[r²SCAN+rVV10] hydroxylated β-Ga₂O₃(010) (5.8 terminal + 5.8 bridging OH per nm²) with adsorbed N₂O, 0.73 intact molecules per nm²: shortest nonbonded distance from adsorbate O to surface Ga = 2.71 Å, largest change in N-N bond length on adsorption = -0.003 Å, largest change in N-O bond length on adsorption = 0.003 Å